DFT results

formula, system, method, remark, result
"β-Si3N4(0001) surface with OH and NH densities of 6.0 and 6.0 nm⁻², respectively", "reaction MoO2Br2 → MoO2Br2(HO)* (in which the surface's Si-O bond parts, with what it took from the surface in brackets), surface cell area 1.50 nm²", r2SCAN+rVV10, not checked against measurements; the slab has a lower form, "energy change from isolated reactants to adsorbed products, surface annealed -0.55 eV"
the reaction CH3N(CH3)CHC(CH2)O* → CH3N(CH2)CHC(CH2)O* + H* on Ni-terminated δ-Ni2Si(100) (axes b < a < c), -, RPBE//rev-vdW-DF2, not checked against measurements, reaction energy with each species adsorbed separately 0.46 eV
SiH4* + Cl* → SiH3* + HCl* step on the (110) surface of W, -, r2SCAN+rVV10//rev-vdW-DF2, not checked against measurements, reaction energy with each species adsorbed separately 2.23 eV
RuO(C2H4)F3* → RuOF3* + C2H4* on Ru(0001), -, r2SCAN+rVV10//rev-vdW-DF2, this method puts whole depositions too far uphill, reaction energy with each species adsorbed separately -0.52 eV
Si(100)-(2×1):H with one H per dimer atom, "reaction Si-H* + HfCp(NMe2)3 → Si-Hf(C5H5)(NMe2)2* + HNMe2 (HfCp(NMe2)3 = (cyclopentadienyl)tris(dimethylamido)hafnium), surface cell area 1.18 nm²", HSE06-D3(BJ)//r2SCAN+rVV10, not checked against measurements, ΔE_r for forming the adsorbed products from the non-interacting reactants -0.83 eV; ΔE_r for non-interacting reactants going to non-interacting products -0.47 eV; gaseous product desorption energy 0.36 eV
splitting of adsorbed MoO2I into adsorbed MoO2 and one iodine adatom on the silicon-terminated (10-11) plane of hexagonal MoSi2, -, rev-vdW-DF2, this method puts whole depositions too far uphill; the surface itself rearranges, reaction energy with each species adsorbed separately -0.13 eV
the reaction SiH3F* → SiH3* + F* on Si-terminated CoSi2(111), -, r2SCAN+rVV10//rev-vdW-DF2, not checked against measurements, reaction energy with each species adsorbed separately -0.82 eV
reaction Mo((CH3)3CN)2(CH3NCH2)(N(CH3)2)* → Mo((CH3)3CN)2(N(CH3)2)* + CH3NCH2* on Si-terminated Mo3Si(110), -, r2SCAN+rVV10//rev-vdW-DF2, this method puts whole depositions too far uphill, reaction energy with each species adsorbed separately -0.80 eV
CHC(O)O* + O* → CC(O)O* + OH* step on the (211) surface of Ir, -, r2SCAN+rVV10//rev-vdW-DF2, not checked against measurements, reaction energy with each species adsorbed separately -0.22 eV
"otherwise adsorbate-free Si0.75Ge0.25(001) 2×1 surface, epitaxially strained to Si (−1.0%)", "reaction Cl* + H* → HCl(g) (recombinative desorption) at neighbouring atoms of two dimers in one row (Ge-Cl and Ge-H), 2.36 nm² supercell", r2SCAN+rVV10, not checked against measurements; one random arrangement of the alloy, ΔE to the non-interacting products (reaction energy) 1.74 eV; reaction energy with products still adsorbed 1.31 eV; ΔE_des of the gaseous product 0.43 eV
dissociation of adsorbed SiHCl into adsorbed SiCl and an adsorbed H atom on Si-terminated IrSi(011) (axes b < a < c), -, r2SCAN+rVV10//rev-vdW-DF2, not checked against measurements, reaction energy with each species adsorbed separately 0.04 eV
the reaction CH3CH2CO* + O* → CH3CHCO* + OH* on Co(0001), -, r2SCAN+rVV10//rev-vdW-DF2, not checked against measurements, reaction energy with each species adsorbed separately 0.25 eV
AlH2(N(CH3)3)* → AlH2* + N(CH3)3* on the Al-terminated Al3Ta(110) surface, -, rev-vdW-DF2, this method puts whole depositions too far uphill, reaction energy with each species adsorbed separately 0.12 eV
α-cristobalite SiO2(101) with 4.9 Q³ silanols per nm², "reaction O-H* + MoOCl4 → O-MoOCl3* + HCl, surface cell area 1.63 nm²", rev-vdW-DF2//r2SCAN+rVV10, not checked against measurements, ΔE_r for forming the adsorbed products from the non-interacting reactants -0.56 eV; ΔE_r for non-interacting reactants going to non-interacting products -0.14 eV; gaseous product desorption energy 0.42 eV
"(0001) surface of wurtzite CoO bearing 5.7 bridging OH groups per square nanometre, representing cobalt native oxide", "reaction [C2H3O2]* + MoO2Cl2 → Cl* + [C2H3O2]MoO2Cl* at a full inhibitor layer of acetic acid (bound by AcOH + OH* → C2H3O2* + H2O; 5.7 per nm²), less one molecule per cell,, surface cell area 1.40 nm²", r2SCAN+rVV10, not checked against measurements, ΔE_r for forming the adsorbed products from the non-interacting reactants -0.95 eV
CH3C(O)O* + O* → CH2C(O)O* + OH* step on the (321) surface of Mo, -, r2SCAN+rVV10//rev-vdW-DF2, not checked against measurements, reaction energy with each species adsorbed separately 0.40 eV
surface dissociation step Al(CH3)Cl* + * → Al(CH3)* + Cl* on Al/Rh-terminated RhAl(110), -, rev-vdW-DF2, this method puts whole depositions too far uphill, reaction energy with each species adsorbed separately -0.06 eV
the reaction cyclo[C(CHCH)CCHCHCH]* + O* → cyclo[C(CHC)CCHCHCH]* + OH* on Rh(211), -, rev-vdW-DF2, not checked against measurements, reaction energy with each species adsorbed separately -0.19 eV
surface dissociation step Ti(NH2)I* + * → Ti(NH)I* + H* on N/Ti-terminated TiN(100), -, RPBE//rev-vdW-DF2, this method puts whole depositions too far uphill, reaction energy with each species adsorbed separately 0.56 eV
C2H4* → CH2CH* + H* on the Si-terminated TaSi2(10-12) surface, -, rev-vdW-DF2, not checked against measurements, reaction energy with each species adsorbed separately -0.10 eV
dissociation of adsorbed PH3 into adsorbed PH2 and an adsorbed H atom on Si-terminated PtSi(011) (axes b < a < c), -, RPBE//rev-vdW-DF2, not checked against measurements, reaction energy with each species adsorbed separately -0.96 eV
the reaction CH2CCCHCHC* → CHCCCHCHC* + H* on Ni/Si-terminated NiSi(111), -, rev-vdW-DF2, not checked against measurements, reaction energy with each species adsorbed separately 0.08 eV
the reaction cyclo[CH2CH2CH2CH2CH2CH2CH2CH2]* → cyclo[CH2CH2CH2CH2CH2CH2CH2CH]* + H* on Cu(111), -, rev-vdW-DF2, not checked against measurements, reaction energy with each species adsorbed separately 1.03 eV
reaction CHC* → C2* + H* on Si-terminated ZrSi2(021) (axes c < a < b), -, rev-vdW-DF2, not checked against measurements, reaction energy with each species adsorbed separately -0.05 eV
reaction RuCp2* + H* → Ru(Cp)* + CpH* on Al-terminated RuAl(100), -, r2SCAN+rVV10//rev-vdW-DF2, this method puts whole depositions too far uphill, reaction energy with each species adsorbed separately -1.71 eV
hydrogenated amorphous silicon carbonitride (SiCN:H) with 39% H (modelled as Si36N22C28H54), "reaction Si-N + CH3OH → Si-OCH3 + H-N of one molecule with one Si-N bond, lowest found in a search over such bonds", rev-vdW-DF2 on r2SCAN+rVV10 geometries, the same calculation in r2SCAN+rVV10 missed its lab check on reaction energies; the glass is a bond-switching model, product-state energy with the free molecule plus empty glass as the zero of energy (negative = more stable) -1.60 eV
the reaction NH3* + F* → NH2* + HF* on Si-terminated C49-TiSi2(021) (axes a < c < b), -, RPBE//rev-vdW-DF2, not checked against measurements, reaction energy with each species adsorbed separately 0.34 eV
CH2CH* → C2H2* + H* on the Si-terminated NbSi2(10-12) surface, -, rev-vdW-DF2, not checked against measurements, reaction energy with each species adsorbed separately -0.10 eV
reaction Al(C2H5)2(dmap)* → Al(C2H5)(dmap)* + C2H5* on Al-terminated θ-CuAl2(001), dmap: 1-dimethylamino-2-propoxide, optB88-vdW//rev-vdW-DF2, this method puts whole depositions too far uphill, reaction energy with each species adsorbed separately -0.15 eV
hydroxylated α-Al2O3(0001) surface (15.3 bridging OH nm⁻²), "reaction O-AlMe(OiPr)* → O-AlMe(OH)* + MeCH=CH2 (alkene elimination; following O-H* + AlMe2(OiPr) → O-AlMe(OiPr)* + CH4; the grafted Al is bonded to one O and one OH of the surface), 1.37 nm² supercell", ωB97M-V//r2SCAN+rVV10, not checked against measurements, ΔE to the non-interacting products (reaction energy) 0.84 eV; reaction energy with products still adsorbed 0.38 eV; ΔE_des of the gaseous product 0.45 eV
the reaction AlI2* + NiCl2* → AlClI2* + NiCl* on Al/Ni-terminated NiAl(110), -, r2SCAN+rVV10//rev-vdW-DF2, this method puts whole depositions too far uphill; a pose with a barely broken bond is lower, reaction energy with each species adsorbed separately -0.06 eV
the reaction AlCl* + H* → Al* + HCl* on Al-terminated γ-TiAl(110), -, RPBE//rev-vdW-DF2, this method puts whole depositions too far uphill, reaction energy with each species adsorbed separately 2.36 eV